DFT results

When ZnBaAsF [P4/nmm] is calculated with DFT (r2SCAN), the formation energy is -2.1 eV/atom. We ran r2SCANh on CaSiTeO$_6$ [P312] and found that its magnetic moment is 0.0 μB/atom.